Calculated properties

An H atom (neighbours Zn at 1.71 Å (which has 5 O), Zn at 1.72 Å (4 O); nearest O at 2.49 and 2.55 Å) at an O vacancy holding two H (charge 0; as two H on metals; the missing O was bonded to 2 In and 2 Zn; nearest metals Zn at 1.9 Å, In at 2.1 Å, In at 2.2 Å, Zn at 3.0 Å and Zn at 3.3 Å) in amorphous In-Zn oxide (In:Zn = 1:2) was studied in DFT-r2SCAN (remark: such values missed their lab check, which had only other elements; a learned potential made the glass; the sign means little, as η is near 1), where its C_Q (e²qQ/h) of ²H equals 0.035 MHz and its asymmetry parameter η of the electric field gradient tensor equals 0.98.

C(Si)-S(Si) in Si (charge +1, spin 1/2, about C3v symmetry, nucleus: S with 3 Si at 2.30 to 2.31 Å, part of the defect, 3.21 Å from the atom with the most spin) was studied in r²SCAN on HSE06 geometries (remark: sensitive to the k-mesh; the isotropic part lacks core polarization), where its isotropic component of the sulfur-33 hyperfine interaction equals 29.3 MHz and its ³³S anisotropic hf interaction constant b (A_parallel = a_iso + 2b) equals 1.13 MHz.

Within r²SCAN with HSE06 band edges, S(P) in GaP (remark: this method missed its lab check) is found to have a maximum stable charge state of 1 e and a lowest stable charge state of 0.00 e.

Ta(i) in β-Si3N4 (P6_3/m) (charge +1, spin 1, about S6 symmetry, nucleus: Si with 4 N at 1.71 to 1.77 Å, 2.82 Å from the atom with the most spin, mean of 6 alike) was studied in PBEsol on HSE06 geometries, where its integrated spin magnetization in the atom's Voronoi volume equals 0.019 electrons.

Within ωB97M-V//ωB97X-D3(BJ), the gas-phase ligand exchange Pt(MeCp)(CH3)3 + Al(CH3)3 → Pt(CH3)4 + Al(MeCp)(CH3)2 (remark: not checked against measurements; DFT didn't confirm the whole path) is found to have a singlet TS enthalpy at 298 K with respect to the isolated reactants (step 1 of 2) of 53.7 kJ mol⁻¹.

O-vacancy defect near the interface between Al2O3 and Al0.25Ga0.75N(0001) (1.1 Å inside the a-Al2O3 layer, measured from interface 2 with the N-face (000-1) of Al0.25Ga0.75N) was studied in DFT-HSE06 (remark: one site in one model; a nearby site is lower; a lower state of another sort isn't counted; the defect moves or rebonds away from this site; a lower structure may be missing; this method missed its lab check), where its +2/0 trap level above the Al0.25Ga0.75N valence band edge equals 1.72 eV.

Within HSE06 on r²SCAN+rVV10 geometries, a t-HfO2 (100) slab in vacuum (P42/nmc, 8 cation layers) (indexed with a = 3.6 Å, b = 3.6 Å, c = 5.2 Å, 3 × (O → NH) per 37 Å² on each surface) (remark: not checked against measurements; it may have no barrier to the lower form; sensitive to the arrangement of H; only metastable; the k-mesh can miss a band edge) is found to have a bulk-referenced electron affinity (average of the two surfaces) of -0.20 eV.

Within ωB97X-D3(BJ), gaseous AlH2(OtBu)⁺ (doublet, cation of: (tert-butoxo)dihydridoaluminium) is found to have a zero-point energy of 3.736 eV.

Within r²SCAN+rVV10 with HSE06 band edges, F on N's site in h-BN (P63/mmc) (remark: an unsure finite-size correction; the host's gap may be too narrow) is found to have a charge-state transition level (2+/0) referenced to the VBM of 1.65 eV and a charge-state transition level (2+/0) under the CBM of 3.86 eV.

As(Si)-H(i) in low quartz (SiO2) (charge 0, C1 symmetry, local vibrational mode: the highest of 4, mainly a stretch of O-H) was studied in DFT-r2SCAN (remark: the neighbours' giving way would lower it by roughly 2%), where its 1D anharmonic fundamental frequency along this mode equals 3354 cm-1, its ν_anh(0→2) equals 6463 cm-1, its anharmonic fundamental wavenumber with deuterium substituted for hydrogen equals 2491 cm-1, its anharmonic H/D frequency ratio equals 1.347 and its relative anharmonic shift from the harmonic wavenumber equals -6.3 %.

Mg adatom on free-standing single-layer hexagonal BN with an SW defect (at the saddle point for penetration through the sheet) was studied in r²SCAN+rVV10 (remark: the atom heals the defect), where its distortion energy of the sheet equals 1.46 eV.

CH3F* on Rh(111) was studied in rev-vdW-DF2 (remark: this method missed its lab check on binding energies), where its adsorption Gibbs free energy ΔG_ads(T, p) at T = 200 °C and p = 10 Pa, harmonic approximation equals 0.76 eV, its adsorption Gibbs free energy ΔG_ads(T, p) at T = 300 °C and p = 10 Pa, harmonic approximation equals 0.95 eV and its adsorption Gibbs free energy ΔG_ads(T, p) at T = 400 °C and p = 10 Pa, harmonic approximation equals 1.14 eV.

Within PBEsol + Kubo-Greenwood, randomly placed interstitial C atoms in Co (P63/mmc) (12.0 per 100 lattice sites, begun with parallel moments, atoms at rest, averaged over directions) (remark: not checked against measurements; functionals differ widely on it) is found to have a ρ_0↑ (↑ = spin parallel to the starting moments) of 75 μΩ·cm and a ρ_0↓ (↓ = spin antiparallel to the starting moments) of 120 μΩ·cm.

Interstitial H in wurtzite BeO (P63mc) (charge +1, no free-carrier scattering, 1e20 defects/cm³, averaged over directions) was studied in r²SCAN + T-matrix and Boltzmann transport (remark: this method missed its lab check on dopants that give free carriers; the defect's scattering is probably a little low; rough, as an atom is too loosely held to be harmonic), where its lattice contribution to thermal conductivity at 300 K including boundary scattering with L_b = 20 nm equals 43.8 W m⁻¹ K⁻¹, its lattice contribution to thermal conductivity at 300 K including boundary scattering with L_b = 100 nm equals 92.8 W m⁻¹ K⁻¹ and its lattice contribution to thermal conductivity at 300 K including boundary scattering with L_b = 1000 nm equals 139 W m⁻¹ K⁻¹.

Within DFT-r2SCAN, polar orthorhombic (Pca21) ZrO2 with Ti on 6.25% of the cation sites ((001) film at -3% biaxial strain, one quasi-random Zr30Ti2O64 cell, single domain, axis 1 the long one and 3 along the polarization as counted from fluorite) (remark: not checked against measurements) is found to have a piezoelectric stress coefficient e31 of -1.03 C m⁻², a piezoelectric stress coefficient e32 of -2.33 C m⁻², a piezoelectric stress coefficient e15 of -0.08 C m⁻² and a piezoelectric stress coefficient e24 of 0.96 C m⁻².

Within r²SCAN + transition-state theory with a kT/h prefactor, the oxygen vacancy near the interface between Al2O3 and Ga-terminated GaAs(001) (0.1 Å into the amorphous Al2O3 from interface 1, the upper cation-terminated (001) face of GaAs against Al2O3, total charge +1, reaction: H in the O vacancy → the vacancy + H on a nearby anion) (remark: one path at one site in one model; not checked against measurements) is found to have a log10 of the forward rate constant (s⁻¹) from the ZPE-corrected barrier at 125 °C of -4.4 and a log10 of the forward rate constant (s⁻¹) from the ZPE-corrected barrier at 400 °C of 2.9.